First-principles data

DFT (r2SCAN) run on orthorhombic CuCo5 (Cmmm) (remark: doubtful: it includes the strain energy of another functional's geometry) finished: E_form = 0.05 eV/atom
AM05 run on rhombohedral Ga5N2Sb3 (R3m) (remark: doubtful: it includes the strain energy of another functional's geometry) finished: E_form = 0.14 eV/atom
DFT (LDA) run on monoclinic TaNb2W3Al2 (C2) (remark: doubtful: it includes the strain energy of another functional's geometry) finished: E_form = -0.11 eV/atom
DFT (r2SCAN) run on rhombohedral Y2ScMo9 (R-3m) finished: E_form = 0.22 eV/atom
rVV10 run on monoclinic C5H5Cl3GaN (P2_1/c) finished: E_form = -0.46 eV/atom
hybrid DFT (HSE06) run on cubic Mo3Ir (Pm-3n) (remark: doubtful: it includes the strain energy of another functional's geometry) finished: E_form = -0.06 eV/atom
MACE-MPA-0 (machine-learned potential) run on cubic HfSi (F-43m) finished: E_form = 0.50 eV/atom; vs experimental value: HfSi (Pnma): formation enthalpy -34 kcal/mol, or -0.737 eV/atom (298 K, listed as formation energy)
MACE-MPA-0 (machine-learned potential) run on tetragonal MnCoZrSi2 (I-4m2) finished: E_form = -0.70 eV/atom
DFT-PBEsol run on trigonal Cd2Al3 (P-3m1) finished: E_form = 0.28 eV/atom
DFT (r2SCAN) run on rhombohedral Mn2Pd4InPb (R-3m) finished: E_form = -0.45 eV/atom
PET-OMAD-S (machine-learned potential) run on orthorhombic ordered Mg0.25Cd0.75S0.5Se0.5 (Fmm2) finished: E_form = -0.77 eV/atom
DFT (LDA) run on Ag2NiAl4 (R-3m) finished: E_form = -0.20 eV/atom
DFT (r2SCAN) run on Bi2Ge2S7 (C2/m) finished: E_form = -0.24 eV/atom
hybrid DFT (HSE06) run on TaCo5Al4 (P4/mmm) (remark: doubtful: it includes the strain energy of another functional's geometry) finished: E_form = -0.37 eV/atom
DFT-PBEsol run on monoclinic Ca2GaTe4 (P2_1/m) finished: E_form = -0.94 eV/atom
RPA@r2SCAN run on trigonal Li2WF6 (P312) finished: E_form = -2.67 eV/atom